crystal  case  theory  remark  result
clean (100) surface of copper  Cl atom (in Cl5Si2; bonded to Si, and to Cu of the surface; Cl-Si 2.17 Å, Cl-surface Cu 2.55 Å) of reacted Si2Cl6 (split into Cl5Si2 (on Cu) and Cl (on Cu)), coverage 0.99 per nm²  r2SCAN ΔSCF on r2SCAN+rVV10 geometries  not checked against measurements; other products may be lower  ΔBE(Cl 2p3/2) vs. Cl bonded to Si in Si₂Cl₆(g) (adsorbate-free surface work function Φ added) -2.70 eV; Cl 2p3/2 BE shift, initial-state part (adsorbate-free surface WF added, reference: Cl bonded to Si in gas-phase Si₂Cl₆) -0.07 eV; Cl 2p3/2 BE shift due to final-state effects, referenced to Cl bound to Si in Si₂Cl₆ vapor (WF of the adsorbate-free surface added to the BE) -2.63 eV
clean (110) surface of GaAs  Cl atom (bonded to Al, and to Ga of the surface) of intact adsorbed AlMe2Cl, coverage 0.74 per nm²  PBEsol ΔSCF on r2SCAN+rVV10 geometries  not checked against measurements  Cl 2p3/2 core-level shift vs. gas-phase dimethylaluminum chloride (Cl bonded to Al) -1.37 eV
bare Ta(110)  Cl atom (bonded to 4 Ta of the surface) of reacted TaCl5 (split into Cl3Ta (on Ta) and 2 × Cl (on Ta)), coverage 0.81 per nm²  RPBE ΔSCF on r2SCAN+rVV10 geometries  not checked against measurements; other products may be lower  ΔE_B(Cl 2p3/2) + Φ(adsorbate-free surface), relative to the average over 5 Cl bonded to Ta in gaseous TaCl₅ -1.32 eV
(0001) surface of α-quartz (SiO₂) with 9.7 geminal silanol groups per nm²  Cl atom (bonded to In; one of 3 alike) of intact adsorbed InCl3, coverage 0.70 per nm²  r2SCAN ΔSCF on r2SCAN+rVV10 geometries  not checked against measurements  Cl 2p3/2 core-level shift (CLS) from the line of Cl bound to In in gas-phase InCl₃ -1.38 eV; Cl 2p3/2 CLS in the initial-state approximation, relative to Cl bonded to In in isolated InCl₃ molecules -0.69 eV; final-state contribution to the Cl 2p3/2 core-level shift relative to Cl bonded to In in gas-phase InCl₃ -0.69 eV
Si(100)-(2×1), with one OH and one H on each dimer, and every OH on the same side of the row  Cl atom (bonded to Nb; Cl-Nb 2.33 Å; one of 4 alike) of intact adsorbed NbCl5, coverage 0.85 per nm²  r2SCAN ΔSCF on r2SCAN+rVV10 geometries  not checked against measurements; the surface is metastable, as it has a lower form; less sure, as electrons probably drifted into a level that the hole pulls down  ΔBE Cl 2p3/2 vs. gaseous NbCl₅ reference averaged over 5 Cl atoms bonded to Nb -2.49 eV; final-state component of the Cl 2p3/2 core-level shift (CLS) vs. Cl bonded to Nb in gas-phase NbCl₅, mean of 5 such atoms -1.42 eV
clean (10-10) surface of AlN  Cl atom (in Cl3Ti; bonded to Ti, and to Al of the surface; Cl-Ti 2.55 Å, Cl-surface Al 2.26 Å) of the adsorbed product of the step TiCl4 → TiCl3* + Cl*, coverage 1.08 per nm²  HSE06 ΔSCF on r2SCAN+rVV10 geometries  not checked against measurements; the product may have lower forms  Cl 2p3/2 core-level shift (CLS) from the line of Cl bound to Ti in gas-phase TiCl₄ -1.97 eV
hydroxyl-terminated wurtzite ZnO(0001) with bridging OH at a surface density of 5.6 nm⁻²  Cl atom (bonded to Cl, and to O of the surface) of intact adsorbed Cl2, coverage 0.92 per nm²  r2SCAN ΔSCF on r2SCAN+rVV10 geometries  not checked against measurements; the slab has an unscreened polarization field; partly dissociated, with a bond stretched by over 18%; at best metastable, as a reacted form is lower; a bond of the surface opens; less sure, as electrons probably drifted into a level that the hole pulls down  Cl 2p3/2 BE shift (reference: Cl attached to Cl in Cl₂ vapor) -4.34 eV; final-state contribution to the Cl 2p3/2 core-level shift relative to Cl bonded to Cl in gas-phase Cl₂ -2.96 eV
hydroxylated monoclinic ZrO2(-111), with 4.5 bridging OH per nm²  Cl atom (in Cl2Hf; bonded to Hf) of the adsorbed product of the step O-H* + O-HfCl3* → (O)2HfCl2* + HCl (earlier: HfCl4 binds at O-H and loses Cl as HCl), coverage 0.75 per nm²  PBEsol ΔSCF on r2SCAN+rVV10 geometries  not checked against measurements; the product may have lower forms  Cl 2p3/2 core-level shift (CLS) from the line of Cl bound to Hf in gas-phase HfCl₄ -3.31 eV
α-Al₂O₃ (0001) (hydroxylated, bridging OH: 15.3 nm⁻²)  Cl atom (in CH3AlClO3; bonded to Al; accepting 2 H bonds from O) of the adsorbed product of the step O-AlMeCl* + O3 → O-AlCl(CH2-OOOH)* (earlier: AlMe2Cl monomer binds at O-H and loses Me as CH4), coverage 0.73 per nm²  r2SCAN ΔSCF on r2SCAN+rVV10 geometries  not checked against measurements; the product may have lower forms  Cl 2p3/2 core-level shift vs. gas-phase dimethylaluminum chloride (Cl bonded to Al) -3.08 eV; initial-state part of the Cl 2p3/2 shift (relative to Cl bonded to Al in gaseous AlMe2Cl) -1.89 eV; final-state (screening) part of the Cl 2p3/2 shift (relative to Cl bonded to Al in gaseous AlMe2Cl) -1.19 eV
Mo(110), with half a layer of O in threefold hollows (2×1)  Cl atom (in Cl4Ta; bonded to Ta, and to Mo of the surface) of reacted TaCl5 (split into Cl4Ta (on Mo and O) and Cl (on Mo)), coverage 0.89 per nm²  PBEsol ΔSCF on r2SCAN+rVV10 geometries  not checked against measurements; other products may be lower  ΔE_B(Cl 2p3/2) + Φ(adsorbate-free surface), relative to the average over 5 Cl bonded to Ta in gaseous TaCl₅ -1.81 eV
bare RuAl(110)  Cl atom (in Cl3Nb; bonded to Nb; Cl-Nb 2.33 Å) of reacted NbCl5 (split into Cl3Nb (on Al and Ru) and 2 × Cl (on Al and Ru)), coverage 1.00 per nm²  r2SCAN ΔSCF on r2SCAN+rVV10 geometries  not checked against measurements; other products may be lower  ΔE_B(Cl 2p3/2) + Φ(adsorbate-free surface), relative to the average over 5 Cl bonded to Nb in gaseous NbCl₅ -2.45 eV; initial-state part of the Cl 2p3/2 shift (relative to Cl bonded to Nb in gaseous NbCl5, a mean over 5 such atoms, after adding the adsorbate-free surface's work function) -0.27 eV; final-state (screening) part of the Cl 2p3/2 shift (relative to Cl bonded to Nb in gaseous NbCl5, a mean over 5 such atoms, after adding the adsorbate-free surface's work function) -2.18 eV
clean C54 TiSi₂(001) surface  Cl atom (bonded to Mo, and to Ti of the surface; one of 4 alike) of intact adsorbed MoCl5, coverage 0.64 per nm²  RPBE ΔSCF on r2SCAN+rVV10 geometries  not checked against measurements; the thin slab distorts; the surface is metastable, as it has a lower form; at best metastable, as a reacted form is lower  ΔBE(Cl 2p3/2) vs. Cl bonded to H in HCl(g) (adsorbate-free surface work function Φ added) -5.17 eV
W(110)-(2×1)-O (θ = 1/2, 3-fold hollow sites)  Cl atom (in Cl3Ti; bonded to Ti, and to 2 W of the surface) of the adsorbed product of the step TiCl4 → TiCl3* + Cl*, coverage 0.88 per nm²  RPBE ΔSCF on r2SCAN+rVV10 geometries  not checked against measurements; the product may have lower forms  ΔBE(Cl 2p3/2) vs. Cl bonded to Ti in TiCl₄(g) (adsorbate-free surface work function Φ added) -2.15 eV
aminated monoclinic HfO₂(001) (bridging NH₂: 3.8 nm⁻², bridging OH: 3.8 nm⁻²)  Cl atom (bonded to Cl, and to N and Hf of the surface) of intact adsorbed Cl2, coverage 0.95 per nm²  HSE06 ΔSCF on r2SCAN+rVV10 geometries  not checked against measurements; the surface is metastable, as it has a lower form; at best metastable, as a reacted form is lower; a bond of the surface opens; less sure, as electrons probably drifted into a level that the hole pulls down  Cl 2p3/2 BE shift (reference: Cl attached to Cl in Cl₂ vapor) -3.39 eV
clean (100) surface of TiN  Cl atom (bonded to Ti of the surface) of reacted SiMe2Cl2 (split into C2H6ClSi (on Ti) and Cl (on Ti)), coverage 0.86 per nm²  RPBE ΔSCF on r2SCAN+rVV10 geometries  not checked against measurements; other products may be lower  core-level Cl 2p3/2 binding-energy shift (relative to Cl bonded to Si in gaseous SiMe2Cl2, after adding the adsorbate-free surface's work function) -5.07 eV
clean (0001) surface of cobalt  Cl atom (in Cl3OW; bonded to W) of reacted WOCl4 (split into Cl3OW (on Co) and Cl (on Co)), coverage 1.19 per nm²  PBEsol ΔSCF on r2SCAN+rVV10 geometries  not checked against measurements; other products may be lower  ΔBE(Cl 2p3/2) vs. Cl bonded to W in WOCl₄(g) (adsorbate-free surface work function Φ added) -2.56 eV